Relaxed structures from a DFT study of an O vacancy near the interface of GeO2 on Ge(001) (model 2)

They can include metastable forms and reference structures, such as a clean host or a free molecule. Learned potentials proposed many of the starting structures, and made any amorphous part.

A reaction's end (Ge124H6O63), relaxed in r2SCAN:
193
Lattice="11.3532 0 0 0 11.3532 0 -0.3471 0.6245 28.2975" pbc="T T T"
O 11.131 2.538 0.064
Ge 4.58 4.33 0.095
O 6.196 8.181 0.093
Ge 7.655 1.688 0.177
O 0.685 8.413 0.177
O 3.969 9.785 0.329
O 9.881 10.187 0.874
O 9.559 4.524 1.021
Ge 5.212 8.971 1.326
Ge 2.912 5.714 1.408
Ge 5.872 2.842 1.544
Ge 11.086 9.034 1.542
Ge 8.41 5.738 1.637
Ge 8.723 11.358 1.622
Ge 0.39 2.458 1.74
Ge 2.256 0.769 1.751
Ge 1.385 4.425 2.841
Ge 4.133 7.292 2.837
Ge 9.824 7.329 2.848
Ge 6.922 10.159 2.804
Ge 4.205 1.654 2.953
Ge 1.306 10.241 3.006
Ge 9.935 1.52 3.114
Ge 6.984 4.4 3.069
Ge 11.274 5.871 4.239
Ge 5.592 0.188 4.34
Ge 2.735 8.707 4.299
Ge 8.339 8.699 4.267
Ge 8.472 3.009 4.412
Ge 2.819 3.119 4.372
Ge 5.561 5.923 4.356
Ge 11.278 0.147 4.566
Ge 1.309 7.285 5.726
Ge 1.405 1.648 5.804
Ge 7.004 1.603 5.789
Ge 4.17 4.517 5.821
Ge 9.906 4.461 5.758
Ge 7.018 7.296 5.777
Ge 4.18 10.104 5.752
Ge 9.765 10.068 5.801
Ge 2.789 0.194 7.19
Ge 8.407 0.178 7.214
Ge -0.039 3.05 7.205
Ge 5.6 3.059 7.192
Ge 2.727 5.908 7.208
Ge 8.459 5.866 7.168
Ge 5.595 8.709 7.197
Ge 11.231 8.67 7.183
Ge 4.184 1.628 8.614
Ge 9.863 1.61 8.599
Ge 1.345 4.464 8.649
Ge 7.03 4.466 8.607
Ge 4.176 7.295 8.625
Ge 9.854 7.257 8.634
Ge 1.329 10.126 8.576
Ge 7.001 10.134 8.641
Ge 5.6 0.235 10.034
Ge 8.447 3.042 10.011
Ge 5.598 5.865 10.047
Ge 2.759 8.73 10.009
Ge 8.416 8.677 10.028
Ge -0.072 11.541 10.026
Ge 2.771 3.037 10.057
Ge -0.076 5.862 10.067
Ge 7.002 1.675 11.45
Ge 1.378 7.295 11.441
Ge 9.857 10.083 11.421
Ge 4.189 10.15 11.419
Ge 1.343 1.611 11.47
Ge 4.196 4.444 11.504
Ge 9.841 4.439 11.466
Ge 6.994 7.292 11.491
Ge -0.065 8.664 12.85
Ge 8.392 11.521 12.753
Ge -0.08 3.045 12.883
Ge 2.804 5.915 12.895
Ge 8.416 5.85 12.89
Ge 5.572 8.75 12.884
Ge 2.807 11.546 12.855
Ge 5.619 3.065 12.98
Ge 9.792 1.532 14.155
Ge 1.396 10.076 14.213
Ge 4.217 1.547 14.346
Ge 1.354 4.508 14.274
Ge 9.885 7.231 14.286
Ge 7.023 10.179 14.274
Ge 4.177 7.368 14.38
Ge 7.028 4.525 14.45
Ge -0.117 11.447 15.48
Ge 8.399 2.892 15.631
Ge 2.752 3.033 15.587
Ge 8.416 8.673 15.612
Ge -0.114 5.806 15.791
Ge 5.945 6.389 15.828
Ge 2.669 8.692 15.817
Ge 5.599 11.445 15.838
O 7.174 7.59 16.32
H 3.569 3.869 16.582
Ge 1.141 1.689 16.788
Ge 10.108 3.946 16.965
Ge 10.124 9.882 17.011
Ge 7.002 1.619 17.164
Ge 1.019 7.435 17.258
Ge 4.027 10.1 17.286
O 5.262 6.205 17.466
O 0.036 2.864 17.564
O -0.099 8.725 17.769
O 5.893 2.758 18.026
H 8.757 7.018 18.204
O 9.818 11.069 18.284
Ge 2.572 0.514 18.366
O 9.189 4.192 18.459
H 9.41 7.198 18.511
O 4.517 8.903 18.544
O 1.621 6.66 18.751
Ge 5.231 7.326 18.823
O 7.27 10.223 18.838
Ge 8.26 11.708 18.83
O 3.328 1.968 19.106
Ge 4.978 2.378 19.469
O 1.604 10.966 19.527
O 6.714 7.666 19.704
O 4.326 6.337 19.968
O 5.677 0.9 20.118
Ge 9.822 4.207 20.079
H 8.514 0.952 20.209
O 10.74 5.695 20.258
Ge 1.133 5.892 20.254
Ge 7.237 9.228 20.272
O 10.804 2.815 20.494
O 1.838 4.28 20.504
O 5.111 3.595 20.695
O 8.386 3.996 21.034
O 8.826 9.078 20.951
Ge 4.97 5.256 21.184
Ge 1.074 11.253 21.159
O 10.713 11.05 21.337
Ge 0.932 3.047 21.398
O 1.674 1.491 21.599
O 1.526 6.882 21.641
O 6.334 9.998 21.577
Ge 5.693 11.607 21.741
O 6.462 5.815 21.89
O 1.761 9.943 22.067
Ge 9.708 9.929 22.211
O 3.965 8.28 22.306
Ge 7.841 4.895 22.417
O 3.808 5.361 22.482
O 4.139 11.322 22.467
O 6.463 1.467 22.704
Ge 2.944 6.864 22.659
Ge 3.32 9.832 22.806
O 9.197 5.89 22.87
O 0.531 3.645 22.989
O 10.377 8.585 23.094
O 8.757 10.948 23.275
O 7.442 3.889 23.773
Ge 9.346 7.356 23.796
O 7.699 7.955 23.967
Ge 6.702 2.371 24.171
O 0.6 11.09 24.211
O 2.594 6.997 24.37
H 1.321 10.455 24.364
O 3.038 9.778 24.554
Ge 0.914 3.286 24.653
O 2.554 2.686 24.765
Ge 8.454 11.218 24.977
O 5.326 2.808 25.139
O 7.842 1.496 25.157
O 10.244 7.078 25.249
O 5.114 8.1 25.339
O -0.149 2.137 25.436
O 0.723 4.822 25.429
Ge 3.366 8.232 25.355
Ge 6.819 8.486 25.388
O 7.131 10.206 25.547
Ge 0.1 11.778 25.729
Ge 3.806 2.738 25.974
O 9.84 11.127 26.049
Ge 10.78 5.711 26.168
O 9.377 4.719 26.521
O 7.538 7.563 26.687
O 2.539 8.19 26.875
O 3.846 1.294 26.974
O 3.504 4.135 26.992
O 1.264 11.361 26.974
H 6.64 1.821 27.205
O 5.356 6.097 27.639
O 0.144 6.411 27.59
Ge 2.668 11.788 27.978
Ge 9.181 3.887 28.058
Ge 6.616 7.232 28.142
Ge 1.327 7.63 28.053

A reaction's end (Ge124H6O63), relaxed in r2SCAN:
193
Lattice="11.3532 0 0 0 11.3532 0 -0.3471 0.6245 28.2975" pbc="T T T"
O 11.11 2.506 0.07
Ge 4.569 4.324 0.097
O 6.183 8.168 0.111
Ge 7.631 1.66 0.184
O 0.661 8.395 0.164
O 3.968 9.778 0.321
O 9.854 10.16 0.877
O 9.538 4.498 1.022
Ge 5.195 8.961 1.338
Ge 2.9 5.703 1.412
Ge 5.85 2.822 1.544
Ge 11.066 9.009 1.538
Ge 8.393 5.711 1.645
Ge 8.703 11.334 1.629
Ge 0.372 2.437 1.746
Ge 2.24 0.75 1.756
Ge 1.367 4.41 2.84
Ge 4.113 7.276 2.846
Ge 6.903 10.141 2.817
Ge 9.805 7.306 2.851
Ge 4.186 1.636 2.959
Ge 1.284 10.216 3.004
Ge 9.915 1.497 3.119
Ge 6.961 4.373 3.072
Ge 11.251 5.848 4.244
Ge 5.568 0.168 4.35
Ge 2.707 8.684 4.306
Ge 8.315 8.671 4.274
Ge 8.447 2.981 4.418
Ge 2.796 3.101 4.374
Ge 5.535 5.895 4.355
Ge 11.257 0.12 4.568
Ge 1.279 7.263 5.735
Ge 1.382 1.626 5.803
Ge 6.981 1.578 5.801
Ge 9.879 4.436 5.761
Ge 4.146 4.492 5.829
Ge 6.986 7.262 5.775
Ge 9.74 10.044 5.804
Ge 4.152 10.081 5.756
Ge 2.759 0.171 7.193
Ge -0.067 3.023 7.204
Ge 5.573 3.031 7.203
Ge 8.42 5.833 7.169
Ge 2.7 5.885 7.213
Ge 11.195 8.643 7.193
Ge 5.565 8.674 7.194
Ge 8.383 11.501 7.223
Ge 4.16 1.591 8.622
Ge 9.839 1.586 8.606
Ge 1.311 4.441 8.646
Ge 7.001 4.434 8.625
Ge 9.799 7.23 8.634
Ge 4.143 7.274 8.634
Ge 1.293 10.109 8.577
Ge 6.977 10.085 8.634
Ge 2.737 3.01 10.048
Ge 8.427 3.01 10.027
Ge 11.215 5.829 10.049
Ge 2.72 8.719 10.009
Ge -0.105 11.516 10.041
Ge 5.573 11.52 10.023
Ge 5.575 5.851 10.056
Ge 8.367 8.636 10.054
Ge 6.996 1.581 11.425
Ge 1.29 7.292 11.398
Ge 4.174 10.098 11.439
Ge 9.816 10.057 11.435
Ge 1.319 1.594 11.478
Ge 4.16 4.417 11.486
Ge 9.798 4.43 11.489
Ge 6.948 7.259 11.543
Ge 2.683 5.886 12.809
Ge 2.802 11.529 12.844
Ge 8.37 11.464 12.811
Ge -0.118 3.021 12.887
Ge 5.59 2.963 12.89
Ge 8.377 5.825 12.949
Ge -0.105 8.66 12.872
Ge 5.501 8.686 12.961
Ge 9.796 1.5 14.182
Ge 1.399 10.074 14.202
Ge 4.205 1.541 14.34
Ge 1.309 4.512 14.261
Ge 9.878 7.236 14.335
Ge 6.966 10.144 14.332
Ge 6.979 4.335 14.367
Ge 3.954 7.286 14.354
O 6.895 7.207 14.924
Ge 2.836 3.148 15.549
Ge 0.071 11.601 15.475
Ge 8.414 2.857 15.647
Ge 5.697 6.095 15.609
Ge 8.1 8.365 15.577
Ge -0.101 5.849 15.816
Ge 2.615 8.715 15.849
Ge 5.616 11.492 15.861
H 3.703 4.025 16.465
H 8.998 9.926 16.622
Ge 1.267 1.853 16.802
Ge 10.109 3.99 16.956
H 7.982 8.138 17.084
Ge 7.055 1.618 17.223
Ge 10.391 10.278 17.184
Ge 0.944 7.534 17.306
Ge 4.053 10.125 17.261
O 5.748 6.384 17.368
O 0.079 2.955 17.558
O 11.103 8.768 17.809
O 5.929 2.776 18.043
Ge 2.618 0.564 18.366
O 9.184 4.233 18.451
O 4.657 8.943 18.485
O 10.062 11.426 18.487
O 1.581 6.771 18.789
Ge 5.42 7.391 18.759
Ge 8.402 0.511 18.949
O 7.553 10.296 18.923
O 3.377 1.986 19.16
Ge 5.033 2.397 19.496
O 1.588 11.016 19.485
O 6.873 7.74 19.676
O 4.481 6.336 19.809
O 5.725 0.911 20.132
Ge 9.805 4.261 20.077
H 8.512 1.149 20.328
O 10.697 5.763 20.256
Ge 1.087 5.958 20.266
Ge 7.391 9.274 20.323
O 10.783 2.869 20.501
O 1.8 4.342 20.47
O 5.178 3.63 20.704
O 8.374 4.056 21.04
Ge 5.033 5.312 21.118
O 8.915 9.027 21.102
Ge 1.085 11.303 21.13
Ge 0.927 3.097 21.381
O 10.735 11.082 21.38
O 1.681 1.543 21.563
O 6.405 10.02 21.58
O 1.504 6.924 21.663
Ge 5.747 11.62 21.756
O 6.482 5.891 21.896
O 1.796 10 22.028
O 3.971 8.307 22.271
Ge 9.79 9.954 22.312
Ge 7.851 4.955 22.433
O 3.812 5.406 22.358
O 4.197 11.33 22.49
Ge 2.957 6.892 22.634
O 6.505 1.491 22.714
Ge 3.337 9.857 22.796
O 9.214 5.935 22.899
O 0.556 3.682 22.983
O 10.446 8.626 23.229
O 8.794 10.983 23.323
O 7.432 3.937 23.777
Ge 9.368 7.387 23.85
O 7.724 8.002 24.001
Ge 6.718 2.408 24.179
O 0.577 11.079 24.208
O 2.654 6.973 24.356
H 1.292 10.435 24.354
O 3.014 9.768 24.534
Ge 0.928 3.3 24.644
O 2.566 2.695 24.755
Ge 8.462 11.257 25.018
O 5.331 2.822 25.141
O 7.857 1.541 25.176
O 10.226 7.071 25.317
O 5.121 8.15 25.345
O -0.134 2.143 25.415
O 0.722 4.828 25.43
Ge 3.37 8.234 25.35
Ge 6.829 8.521 25.418
O 7.14 10.243 25.585
Ge 0.109 11.786 25.73
Ge 3.81 2.741 25.974
O 9.848 11.164 26.09
Ge 10.775 5.686 26.199
O 9.373 4.685 26.528
O 7.531 7.575 26.707
O 2.515 8.178 26.854
O 3.849 1.298 26.976
O 3.492 4.134 26.991
O 1.282 11.358 26.958
H 6.618 1.791 27.212
O 5.343 6.09 27.637
O 0.152 6.369 27.622
Ge 2.672 11.787 27.98
Ge 9.16 3.855 28.064
Ge 1.319 7.619 28.053
Ge 6.604 7.221 28.154

A reaction's end (Ge124H4O63), relaxed in r2SCAN:
191
Lattice="11.3532 0 0 0 11.3532 0 -0.3471 0.6245 28.2975" pbc="T T T"
O 11.135 2.538 0.07
Ge 4.585 4.329 0.097
O 6.201 8.181 0.099
Ge 7.659 1.688 0.182
O 0.687 8.412 0.181
O 3.977 9.789 0.334
O 9.884 10.187 0.88
O 9.563 4.525 1.026
Ge 5.217 8.971 1.331
Ge 2.917 5.713 1.412
Ge 5.876 2.842 1.549
Ge 11.09 9.033 1.548
Ge 8.415 5.737 1.643
Ge 8.726 11.357 1.627
Ge 0.394 2.457 1.745
Ge 2.261 0.77 1.755
Ge 1.389 4.425 2.846
Ge 4.137 7.291 2.842
Ge 6.926 10.159 2.809
Ge 9.828 7.329 2.854
Ge 4.21 1.654 2.958
Ge 1.31 10.24 3.011
Ge 9.939 1.519 3.119
Ge 6.987 4.4 3.074
Ge 11.278 5.87 4.244
Ge 5.596 0.188 4.345
Ge 2.738 8.706 4.304
Ge 8.343 8.698 4.273
Ge 8.476 3.008 4.417
Ge 2.823 3.119 4.377
Ge 5.565 5.922 4.361
Ge 11.282 0.146 4.571
Ge 1.312 7.284 5.731
Ge 1.409 1.647 5.81
Ge 7.008 1.602 5.794
Ge 4.174 4.516 5.826
Ge 9.91 4.46 5.763
Ge 7.022 7.295 5.782
Ge 4.184 10.104 5.757
Ge 9.769 10.067 5.806
Ge 2.793 0.193 7.196
Ge 8.411 0.177 7.219
Ge -0.035 3.05 7.21
Ge 5.604 3.058 7.197
Ge 2.73 5.907 7.213
Ge 8.463 5.864 7.174
Ge 5.6 8.708 7.202
Ge 11.234 8.668 7.188
Ge 4.188 1.627 8.62
Ge 9.866 1.609 8.605
Ge 7.034 4.464 8.613
Ge 4.181 7.294 8.63
Ge 9.858 7.255 8.642
Ge 1.332 10.124 8.58
Ge 7.005 10.132 8.647
Ge 1.349 4.463 8.654
Ge 5.604 0.233 10.04
Ge 8.45 3.04 10.017
Ge 2.762 8.729 10.013
Ge 8.419 8.675 10.035
Ge -0.068 11.539 10.03
Ge 2.774 3.036 10.063
Ge -0.071 5.86 10.075
Ge 5.603 5.864 10.052
Ge 1.385 7.293 11.447
Ge 4.191 10.149 11.424
Ge 9.861 10.082 11.427
Ge 1.347 1.609 11.475
Ge 7.006 1.671 11.457
Ge 4.202 4.443 11.509
Ge 9.844 4.436 11.472
Ge 6.996 7.291 11.498
Ge 8.397 11.516 12.762
Ge -0.078 3.038 12.889
Ge 8.42 5.849 12.895
Ge 2.813 5.914 12.902
Ge -0.058 8.664 12.854
Ge 5.568 8.748 12.891
Ge 2.811 11.545 12.861
Ge 5.622 3.063 12.985
Ge 9.797 1.525 14.167
Ge 1.402 10.074 14.223
Ge 1.361 4.503 14.271
Ge 9.891 7.232 14.287
Ge 7.021 10.175 14.279
Ge 4.22 1.546 14.354
Ge 4.18 7.366 14.397
Ge 7.033 4.521 14.452
Ge -0.112 11.438 15.494
Ge 8.404 2.891 15.637
Ge 2.751 3.031 15.595
Ge 8.415 8.668 15.614
Ge -0.103 5.803 15.783
Ge 5.959 6.383 15.834
Ge 2.665 8.692 15.836
Ge 5.603 11.445 15.845
O 7.201 7.566 16.338
H 3.568 3.868 16.588
Ge 1.14 1.689 16.8
Ge 10.114 3.954 16.961
Ge 10.114 9.872 17.019
Ge 7.006 1.621 17.171
Ge 1.004 7.429 17.27
Ge 4.038 10.098 17.296
O 5.269 6.196 17.468
O 0.027 2.861 17.573
O -0.173 8.663 17.786
O 5.897 2.763 18.031
O 9.823 11.071 18.285
Ge 2.582 0.517 18.375
O 9.198 4.256 18.447
O 4.552 8.902 18.546
O 1.623 6.663 18.758
Ge 5.265 7.323 18.82
O 7.28 10.229 18.842
Ge 8.268 11.715 18.837
O 3.335 1.971 19.117
Ge 4.986 2.384 19.477
O 1.611 10.961 19.531
O 6.764 7.658 19.68
O 4.35 6.354 19.973
O 5.688 0.906 20.122
Ge 9.812 4.244 20.075
H 8.525 0.959 20.214
O 10.727 5.729 20.268
Ge 1.12 5.909 20.263
Ge 7.252 9.226 20.269
O 10.781 2.843 20.495
O 1.82 4.293 20.509
O 5.12 3.604 20.701
O 8.366 4.031 21.015
O 8.836 9.082 20.958
Ge 4.974 5.265 21.191
Ge 1.075 11.258 21.16
O 10.715 11.057 21.343
Ge 0.914 3.058 21.398
O 1.663 1.504 21.586
O 1.522 6.897 21.649
O 6.333 9.988 21.569
Ge 5.7 11.601 21.739
O 6.453 5.828 21.92
O 1.761 9.954 22.076
Ge 9.715 9.932 22.219
O 3.965 8.284 22.31
Ge 7.839 4.905 22.421
O 3.796 5.364 22.476
O 4.143 11.324 22.461
O 6.473 1.453 22.709
Ge 2.943 6.87 22.663
Ge 3.323 9.837 22.809
O 9.199 5.891 22.88
O 0.519 3.641 22.996
O 10.384 8.588 23.103
O 8.761 10.948 23.283
O 7.454 3.88 23.768
Ge 9.351 7.359 23.803
O 7.704 7.959 23.974
Ge 6.708 2.367 24.171
O 0.603 11.096 24.218
O 2.598 7.001 24.376
H 1.326 10.462 24.368
O 3.043 9.784 24.558
Ge 0.915 3.287 24.657
O 2.557 2.69 24.764
Ge 8.458 11.219 24.985
O 5.328 2.809 25.133
O 7.845 1.496 25.164
O 10.248 7.08 25.256
O 5.118 8.104 25.344
O 0.728 4.824 25.431
Ge 3.37 8.237 25.359
Ge 6.823 8.488 25.395
O -0.143 2.14 25.45
O 7.136 10.208 25.556
Ge 0.104 11.779 25.738
Ge 3.81 2.739 25.972
O 9.845 11.128 26.057
Ge 10.785 5.712 26.173
O 9.382 4.719 26.526
O 7.542 7.563 26.692
O 2.543 8.195 26.88
O 3.849 1.295 26.973
O 3.511 4.135 26.992
O 1.269 11.359 26.98
H 6.644 1.822 27.209
O 5.361 6.096 27.643
O 0.151 6.41 27.594
Ge 2.675 11.79 27.981
Ge 9.186 3.887 28.063
Ge 6.621 7.231 28.148
Ge 1.331 7.631 28.057

A reaction's end (Ge124H6O63), relaxed in HSE06:
193
Lattice="11.3532 0 0 0 11.3532 0 -0.3471 0.6245 28.2975" pbc="T T T"
O 11.136 2.54 0.098
Ge 4.592 4.336 0.113
O 6.223 8.186 0.144
Ge 7.67 1.699 0.198
O 0.684 8.39 0.204
O 3.995 9.814 0.362
O 9.872 10.178 0.902
O 9.564 4.536 1.036
Ge 2.916 5.719 1.406
Ge 5.223 8.979 1.352
Ge 5.882 2.847 1.56
Ge 8.419 5.746 1.649
Ge 11.086 9.033 1.553
Ge 8.726 11.357 1.636
Ge 2.265 0.774 1.776
Ge 0.399 2.458 1.766
Ge 1.393 4.432 2.849
Ge 4.131 7.297 2.845
Ge 6.924 10.167 2.822
Ge 9.828 7.335 2.864
Ge 4.215 1.662 2.969
Ge 1.305 10.241 3.017
Ge 9.938 1.519 3.129
Ge 6.99 4.409 3.081
Ge 11.279 5.875 4.246
Ge 2.734 8.709 4.308
Ge 8.341 8.705 4.278
Ge 5.595 0.195 4.356
Ge 8.475 3.012 4.42
Ge 2.825 3.126 4.378
Ge 5.561 5.929 4.361
Ge 11.282 0.146 4.579
Ge 1.311 7.286 5.734
Ge 7.01 1.607 5.798
Ge 1.411 1.651 5.806
Ge 4.175 4.522 5.827
Ge 9.912 4.463 5.762
Ge 7.02 7.298 5.782
Ge 4.182 10.105 5.756
Ge 9.766 10.068 5.81
Ge 2.792 0.195 7.192
Ge 8.411 0.18 7.219
Ge -0.035 3.05 7.205
Ge 5.602 3.062 7.195
Ge 2.729 5.909 7.212
Ge 8.462 5.866 7.168
Ge 5.598 8.711 7.2
Ge 11.233 8.67 7.187
Ge 4.186 1.628 8.613
Ge 9.867 1.61 8.598
Ge 1.349 4.463 8.648
Ge 7.035 4.467 8.607
Ge 4.181 7.296 8.624
Ge 9.856 7.256 8.635
Ge 1.33 10.127 8.574
Ge 7.003 10.134 8.642
Ge 5.602 0.235 10.031
Ge 8.45 3.041 10.007
Ge 5.601 5.864 10.044
Ge 2.761 8.73 10.003
Ge 8.417 8.675 10.025
Ge -0.07 11.54 10.023
Ge 2.772 3.035 10.055
Ge -0.073 5.86 10.064
Ge 7.003 1.675 11.445
Ge 1.385 7.291 11.432
Ge 4.191 10.148 11.412
Ge 9.858 10.082 11.414
Ge 1.344 1.609 11.465
Ge 4.2 4.441 11.498
Ge 9.844 4.436 11.46
Ge 6.995 7.29 11.486
Ge 8.393 11.518 12.744
Ge -0.06 8.661 12.834
Ge 2.809 11.543 12.844
Ge -0.078 3.042 12.876
Ge 8.418 5.845 12.878
Ge 2.81 5.911 12.887
Ge 5.57 8.748 12.875
Ge 5.621 3.063 12.973
Ge 9.792 1.53 14.146
Ge 1.4 10.069 14.197
Ge 4.218 1.542 14.334
Ge 1.359 4.503 14.262
Ge 9.893 7.226 14.264
Ge 7.021 10.175 14.261
Ge 7.029 4.523 14.438
Ge 4.18 7.362 14.372
Ge -0.115 11.439 15.461
Ge 8.397 2.889 15.621
Ge 2.753 3.027 15.578
Ge 8.422 8.666 15.583
Ge -0.112 5.799 15.771
Ge 5.957 6.385 15.812
Ge 2.659 8.679 15.803
Ge 5.594 11.439 15.823
O 7.198 7.569 16.282
H 3.573 3.861 16.573
Ge 1.138 1.682 16.772
Ge 10.111 3.943 16.95
Ge 10.12 9.87 16.98
Ge 6.995 1.613 17.149
Ge 1.009 7.424 17.248
Ge 4.017 10.092 17.261
O 0.033 2.857 17.534
O 5.29 6.209 17.45
O -0.116 8.709 17.733
O 5.891 2.743 18.017
H 8.745 7.029 18.211
O 9.795 11.061 18.234
Ge 2.565 0.498 18.349
O 9.206 4.22 18.441
H 9.394 7.216 18.526
O 4.527 8.889 18.497
O 1.582 6.644 18.744
Ge 5.239 7.325 18.804
O 7.262 10.23 18.846
Ge 8.256 11.702 18.808
O 3.345 1.931 19.084
Ge 4.979 2.371 19.456
O 1.599 10.954 19.509
O 6.705 7.679 19.698
O 4.336 6.337 19.942
O 5.7 0.926 20.136
Ge 9.801 4.224 20.07
H 8.533 0.966 20.172
O 10.719 5.701 20.275
Ge 1.105 5.896 20.255
Ge 7.229 9.233 20.271
O 10.772 2.836 20.496
O 1.794 4.284 20.51
O 5.081 3.604 20.661
O 8.363 4.017 21.012
O 8.811 9.092 20.953
Ge 1.061 11.243 21.134
Ge 4.955 5.256 21.162
O 10.708 11.036 21.341
Ge 0.901 3.042 21.393
O 1.642 1.486 21.553
O 1.521 6.881 21.633
O 6.327 10.004 21.568
Ge 5.682 11.606 21.74
O 6.439 5.796 21.884
O 1.748 9.95 22.055
Ge 9.701 9.922 22.212
O 3.941 8.281 22.295
Ge 7.82 4.889 22.407
O 4.117 11.309 22.422
O 3.792 5.369 22.452
Ge 2.935 6.865 22.65
O 6.434 1.429 22.749
Ge 3.301 9.831 22.787
O 9.162 5.886 22.872
O 0.517 3.595 22.996
O 10.348 8.568 23.085
O 8.778 10.938 23.295
O 7.428 3.869 23.75
Ge 9.324 7.345 23.795
O 7.684 7.943 23.985
Ge 6.7 2.362 24.185
O 0.644 11.072 24.267
O 2.615 6.999 24.362
H 1.397 10.481 24.428
O 3.046 9.773 24.533
Ge 0.921 3.281 24.657
O 2.571 2.725 24.773
Ge 8.464 11.22 24.987
O 7.844 1.49 25.159
O 5.336 2.798 25.162
O 10.214 7.057 25.243
Ge 3.367 8.237 25.348
O 0.703 4.822 25.401
O 5.11 8.127 25.363
Ge 6.817 8.489 25.4
O -0.108 2.129 25.466
O 7.153 10.2 25.551
Ge 0.115 11.772 25.761
Ge 3.813 2.751 25.985
O 9.851 11.137 26.05
Ge 10.778 5.709 26.162
O 9.394 4.712 26.55
O 7.528 7.576 26.701
O 2.525 8.203 26.858
O 3.823 1.309 26.98
O 3.533 4.139 27.011
O 1.259 11.374 27.025
H 6.664 1.839 27.217
O 0.164 6.415 27.562
O 5.365 6.111 27.682
Ge 1.331 7.631 28.042
Ge 2.678 11.795 28.002
Ge 9.199 3.894 28.088
Ge 6.626 7.243 28.161
